Ti (#194), randomly distributed H interstitials, 12.0 per 100 lattice sites, atoms at rest, averaged over directions by PBEsol + Kubo-Greenwood (remark: not checked against measurements; the extrapolation to zero broadening is over 20% unsure) => electrical resistivity in the T → 0 limit 46.7 μΩ-cm, residual electrical resistivity normalized by defect concentration 3.9 μΩ cm per % of sites
amorphous oxide with a metal composition of In:Ga:Zn = 1:1:2, O atom (bonded to 2 In and 1 Ga; 2.64 Å from the defect) at an O vacancy holding two H (charge 0; as two H on metals; the missing O was bonded to 1 In and 3 Zn; nearest metals Zn at 1.8 Å, In at 2.1 Å, Zn at 2.1 Å, Zn at 2.6 Å and Zn at 3.5 Å) by LAK on r2SCAN geometries (remark: such values missed their lab check; a learned potential made the glass; the sign means little, as η is near 1) => ¹⁷O QCC (C_Q) 5.08 MHz
gas-phase reaction BiH2(NH2) → BiH2 + NH2 by PBE0-D3(BJ) => Bi-N internuclear distance to the outgoing ligand in the undissociated reactant 2.148 Å, total Mayer-Wiberg bond order to the leaving ligand 0.91, relaxed stretching force constant of the bond being broken 210 N/m, net charge on the dissociating ligand in the undissociated reactant from Bader analysis -0.46 e, electronic dissociation energy with fragments kept at their geometries in the reactant 236 kJ/mol
gaseous Al(SiH3)Cl2, name: dichloro(silyl)aluminium by CCSD(T)//ωB97X-D3(BJ) (remark: not checked against measurements) => vertical ionization energy 10.51 eV, AIE 9.51 eV, vertical first electron affinity 0.26 eV, adiabatic electron affinity (EA_a) 1.20 eV, vertical photodetachment energy of the anion 2.18 eV
wurtzite AlN(0001) film sandwiched between two W(110) electrodes under short-circuit boundary conditions, 10 cation planes thick, bcc W strained to fit the film, abrupt single-domain model by r2SCAN+rVV10 (remark: the same calculation in HSE06 missed its lab check) => conduction-band offset from the electrode Fermi level (P away from the interface) 2.10 eV, Φn (P pointing toward the interface) 2.98 eV, φBp at the interface where P points from the electrode into the film 2.85 eV, depth of the valence-band maximum below the electrode Fermi level (P toward the interface) 1.97 eV
clean monoclinic HfO2(001) slab, surface Hf atom (bonded to 4 O, and to O of the adsorbate; 0.8 Å below the adsorbate-free surface's top heavy atom) beside reacted MeOH (split into CH3O (on Hf) and H (on O)), coverage 0.95 per nm² by HSE06 ΔSCF on r2SCAN+rVV10 geometries (remark: its lab check passed, but had no case like this; the surface is metastable, as it has a lower form; its calibration, in a metal, may not carry over; other products may be lower; less sure for a transition metal in a compound) => Hf 4f7/2 binding energy (referenced to the vacuum level of the adsorbate-free surface, calibrated to one measured line) 21.76 eV
HfBr4 adsorbed on a bare RuO2(110) slab, coverage 0.85 per nm², intact by r2SCAN+rVV10 (remark: partly dissociated, with a bond stretched by over 18%; the slab's magnetism is unchecked; the slab's magnetism is probably much exaggerated; at best metastable, as a reacted form is lower in r2SCAN+rVV10) => shortest bond from adsorbate Br to surface Ru 2.56 Å, shortest bond from adsorbate Hf to surface O 2.07 Å, largest-magnitude change in Br-Hf bond length on adsorption (signed) 0.544 Å
iridium silicide (IrSi) (#62), iridium-on-silicon antisite defect (IrSi) by r²SCAN (remark: the crystal distorts easily, so it may depend on the cell; may depend on the cell's size) => relaxation volume V_rel calculated with a supercell of 192 lattice sites 2.6 Å^3, distance from the point-defect atom to the closest iridium atom 2.56 Å, Δr(Ir), displacement of the defect atom from the site centre 0.23 Å, Bader net charge of the iridium atom forming the defect -0.25 e
SiH3(NiPr2)/α-Al2O3(0001) adsorption system, bare surface, coverage 0.73 per nm², intact by RPBE-D3//r2SCAN+rVV10 (remark: not checked against measurements; at best metastable, as a reacted form is lower in r2SCAN+rVV10) => adsorption energy, defined as E(adsorbate/surface) − E(surface) − E(free adsorbate) -1.85 eV
La/Mo co-substituted rutile TiO2 (2 La and 1 Mo per 8 f.u., each replacing one Ti), lowest arrangement found, stress-free, space group P1, the ideal rutile cell's axes a ≤ b by r2SCAN+rVV10 (remark: not checked against measurements; the rutile cell is partly reconstructed; the cell is polar, so this may be a frozen ferroelectric's response; undoped rutile TiO2 comes out much too soft; includes local shifts around the defects) => P_ionic from formal oxidation states 32.9 μC/cm²
beta-Si3N4 (P63/m), C on Si's site next to P on Si's site, in its lowest form at each charge by HSE06 (remark: not checked against measurements) => relaxation volume ΔV_rel of the 0 charge state -7.5 Å^3
Br/ScSi(010) (adatom layer, Sc/Si-terminated surface, c < a < b), 1.16 nm² cell by optB88-vdW//rev-vdW-DF2 (remark: not checked against measurements; the program warned about an electronic state) => adsorbate formation energy averaged over the layer, 7.7 nm⁻², with the chemical potential set by Br2(g) -2.60 eV, adsorbate formation energy averaged over the layer, 8.6 nm⁻², with the chemical potential set by Br2(g) -2.41 eV
pristine surface of amorphous InGaZnO4, surface O atom (bonded to Ga, and to B of the adsorbate; 0.5 Å above the adsorbate-free surface's top heavy atom) beside reacted BCl3 (split into BCl2 (on O and Zn) and Cl (on Ga)), coverage 0.86 per nm² by PBEsol ΔSCF on r2SCAN+rVV10 geometries (remark: its lab check passed, but had no case like this; one small patch, and a learned potential made the glass; other products may be lower) => O 1s binding energy (referenced to the vacuum level of the adsorbate-free surface, calibrated to one measured line) 537.77 eV, O 1s binding energy shift relative to the substrate peak 1.68 eV
hafnium silicide (HfSi2) (#63), silicon-on-hafnium-site plus hafnium monovacancy pair by r²SCAN (remark: not checked against measurements) => binding energy of the complex (positive if bound) for Hf vacancy and Si on Hf's site 0.02 eV
the gas-phase dissociative ionization e⁻ + GeMeI → GeMe⁺ + I + 2 e⁻ by B2GP-PLYP-D3(BJ)//ωB97X-D3(BJ) (remark: not checked against measurements) => minimum energy thermochemically required for the reaction at 0 K 9.88 eV
reaction MoF5* + Si* → MoF4* + SiF* on Si-terminated hexagonal MoSi2(10-11) by harmonic transition-state theory on optB88-vdW//rev-vdW-DF2 (remark: the same calculation in rev-vdW-DF2 missed its lab check on barriers; the surface itself rearranges; further bonds break past the saddle) => log10 k_fwd (s⁻¹ per site, unit coverages) at 200 °C 4.0, log10 k_fwd (s⁻¹ per site, unit coverages) at 300 °C 5.7, log10 k_fwd (s⁻¹ per site, unit coverages) at 400 °C 6.8, log10 of the reverse reaction rate per site in s⁻¹ at unit coverages and 300 °C -0.1